Computed values

ScSi2 [No. 12] by RPA@r2SCAN (remark: doubtful: it includes the strain energy of another functional's geometry) => ΔEf -0.20 eV per atom
In2BiSe [No. 166] by DFT-r2SCAN => density of states N(E) averaged over approximately EF ± 0.4 eV 0.407 states/eV per atom
Cd3PbS3Se [No. 38] by TASK => CBM effective mass 0.27 m_e
Na2ScCrSe4 [No. 10], spin spiral with a rotation angle of 120° by DFT-PBEsol => highest spin magnetic moment among all atomic sites 2.890 μB, ΔE relative to the FM-initialised state 10.98 meV per Cr atom